{"compound": "monoclinic C5H5NO3SZn", "space_group": "P21/c, no. 14", "method": "r2SCAN+rVV10", "hull distance [meV atom⁻¹]": 263, "cohesive energy [eV/atom]": 4.73, "density ρ [g cm⁻³]": 2.22}
{"compound": "rhombohedral SrGa2Sb2", "space_group": "R-3m, no. 166", "method": "r2SCAN+rVV10", "cell volume per atom [Å3/atom]": 29.1}
{"compound": "tetragonal CaAg2NpS4", "space_group": "I-4m2, no. 119", "method": "HSE06", "calculated Eg^dir [eV]": 0.61}
{"compound": "orthorhombic Ti6WSn", "space_group": "Amm2, no. 38", "method": "r²SCAN", "elastic constant C44 [GPa]": 77.8, "elastic constant C55 [GPa]": 32.9, "elastic constant C66 [GPa]": 66.1}
{"compound": "orthorhombic RbInMo2O8", "space_group": "Pnma, no. 62", "method": "r²SCAN", "electron effective mass m* [m0]": 3.90}
{"compound": "orthorhombic Tl3PbBr5", "method": "r2SCAN+rVV10", "EFG tensor eigenvalue Vzz for Pb [×10²¹ V/m²]": -9.31, "Pb-site field-gradient asymmetry parameter": 0.35}
{"compound": "tetragonal LaPt2Ge3", "space_group": "I4/mmm, no. 139", "method": "r²SCAN", "cell volume per atom [Å3/atom]": 19.8}
{"compound": "hexagonal Ca2Ir7Al12", "space_group": "P-6, no. 174", "method": "r²SCAN", "reflectivity for light of wavelength 450 nm [%]": 42, "reflectivity for light of wavelength 550 nm [%]": 49, "reflectivity for light of wavelength 633 nm [%]": 52, "reflectivity for light of wavelength 650 nm [%]": 52}
{"compound": "monoclinic CuSbSe2", "space_group": "Pm, no. 6", "method": "r2SCAN+rVV10", "Fermi-level DOS including spin-orbit effects [per eV per atom]": 0.04}
{"compound": "trigonal KSr2IrH8", "space_group": "P-3m1, no. 164", "method": "r²SCAN", "average net Bader charge per K atom [e]": 0.78, "average net Bader charge per Sr atom [e]": 1.55, "average net Bader charge per Ir atom [e]": -0.04, "average net Bader charge per H atom [e]": -0.48}
{"compound": "monoclinic NaPu2Cl8", "space_group": "C2/m, no. 12", "method": "r2SCAN+rVV10", "Fermi-level DOS including spin-orbit effects [per eV per atom]": 1.01}
{"compound": "rhombohedral YRuF6", "space_group": "R-3, no. 148", "method": "HSE06", "calculated energy band gap [eV]": 2.69}
{"compound": "Ti2Ni2In", "space_group": "P4/mbm", "method": "r²SCAN", "mean Ti Bader volume [Å^3]": 10.3, "mean Ni Bader volume [Å^3]": 16.4, "mean In Bader volume [Å^3]": 20.3}
{"compound": "triclinic C20H18Fe3N4O18", "space_group": "P-1, no. 2", "method": "HSE06", "calculated Eg^dir [eV]": 1.77}
{"compound": "rhombohedral Na3GdBr3Cl3", "space_group": "R3, no. 146", "method": "r2SCAN+rVV10", "energy separation between the spin-up and spin-down valence band maxima [eV]": 0.05, "opposite-spin conduction band edge above the CBM [eV]": 1.19}
{"compound": "tetragonal MgPd12Ga3", "space_group": "P4/mmm, no. 123", "method": "r²SCAN", "Pd-4d N(EF) per eV per Pd atom": 0.91, "Ga-4s N(EF) per eV per Ga atom": 0.21, "Ga-4p N(EF) per eV per Ga atom": 0.15}
{"compound": "triclinic C20H12Br2N2", "space_group": "P-1, no. 2", "method": "r2SCAN+rVV10 shifted to the HSE06 gap", "refractive index at 31° from [001] at a wavelength of 589 nm": 1.67, "refractive index for 589 nm light polarised at an angle of 54° to the a-axis": 2.04, "refractive index at 589 nm in a direction 32° from the b axis": 2.35}
{"compound": "tetragonal Cu2SiTe4", "space_group": "P-42m, no. 111", "method": "r2SCAN+rVV10", "interband contribution to ε2 at 3 eV": 5.7, "interband contribution to ε2 at 5 eV": 9.1}
{"compound": "monoclinic RbFeRuCl6", "space_group": "C2, no. 5", "method": "r2SCAN+U+rVV10", "net magnetic moment μ [Bohr magnetons per atom]": 0.56}
{"compound": "rhombohedral Pb4ScTa3O13", "space_group": "R3m, no. 160", "method": "r2SCAN shifted to the HSE06 gap", "long-wavelength refractive index": 2.32, "ε_inf": 5.37, "RI at 589 nm": 2.41, "birefringence Δn at long wavelengths": 0.055, "birefringence Δn at 589 nm": 0.062, "Abbe number (νd)": 18}
{"compound": "Ba2MnZrSe5", "space_group": "Cmc21", "method": "r2SCAN+rVV10", "abs(CQ) for Zr [MHz]": 33.3, "maximum zirconium nuclear quadrupole resonance (NQR) frequency [MHz]": 9.75}
{"compound": "monoclinic Sr4PdAg", "space_group": "C2/c, no. 15", "method": "r²SCAN", "cell volume per atom [Å3/atom]": 37.0}
{"compound": "triclinic (O2)PbF5", "space_group": "P-1, no. 2", "method": "r2SCAN+rVV10", "magnetic moment at the O site [μ_B]": 0.28}
{"compound": "monoclinic La3AgIn3", "space_group": "C2/m, no. 12", "method": "r²SCAN", "maximum ρλ over the transport axes [×10⁻¹⁶ Ω m²]": 63.5}
{"compound": "hexagonal HfNiGa", "space_group": "P-62m, no. 189", "method": "r²SCAN", "remark": "metallic, and in good metals electrons carry most of the heat", "bulk/shear modulus ratio": 1.77, "longitudinal sound velocity [km/s]": 5.05, "transverse elastic wave velocity vt [km/s]": 2.87, "average sound velocity [km/s]": 3.19, "Debye temperature (ΘD) [K]": 383, "minimal lattice thermal conductivity (k_min) [W/m·K]": 0.98}
{"compound": "triclinic C18H28MnN6O2S2", "space_group": "P-1, no. 2", "method": "r2SCAN+rVV10", "EFG tensor eigenvalue Vzz for Mn [×10²¹ V/m²]": 6.34, "Mn-site field-gradient asymmetry parameter": 0.12, "abs(CQ) for Mn [MHz]": 50.6, "maximum manganese nuclear quadrupole resonance (NQR) frequency [MHz]": 15.1, "EFG tensor eigenvalue Vzz for O [×10²¹ V/m²]": -17.2, "O-site field-gradient asymmetry parameter": 0.79}
{"compound": "Sr2HfSe4", "space_group": "Pbam", "method": "r2SCAN+rVV10", "abs(CQ) for Hf [MHz]": 1683, "maximum hafnium nuclear quadrupole resonance (NQR) frequency [MHz]": 357}
{"compound": "orthorhombic FeNbMo2Se8", "space_group": "Pmm2, no. 25", "method": "r2SCAN+rVV10", "magnetic moment at the Fe site [μ_B]": 1.85, "magnetic moment at the Nb site [μ_B]": -0.25}
{"compound": "MgNi2Ga5", "space_group": "Immm", "method": "r²SCAN", "abs(CQ) for Ni [MHz]": 7.07, "maximum nickel nuclear quadrupole resonance (NQR) frequency [MHz]": 3.74}
{"compound": "Na6MnO4", "space_group": "P63mc", "method": "HSE06", "largest unsigned sphere-projected magnetic moment among manganese sites [μ_B]": 3.93}
{"compound": "TaRh2Te6", "space_group": "C2/m", "method": "r2SCAN+rVV10", "EFG tensor eigenvalue Vzz for Rh [×10²¹ V/m²]": 2.73, "Rh-site field-gradient asymmetry parameter": 0.58, "EFG tensor eigenvalue Vzz for Ta [×10²¹ V/m²]": 14.8, "Ta-site field-gradient asymmetry parameter": 0.85, "abs(CQ) for Ta [MHz]": 1135, "maximum tantalum nuclear quadrupole resonance (NQR) frequency [MHz]": 225}
{"compound": "tetragonal Hf4CoAu", "space_group": "P4/mmm, no. 123", "method": "r²SCAN", "shear modulus G [GPa]": 62.5, "E-modulus [GPa]": 163, "lateral contraction ratio ν": 0.30, "density ρ [g cm⁻³]": 14.1, "bulk modulus under hydrostatic loading [GPa]": 137, "universal elastic anisotropy index": 0.83}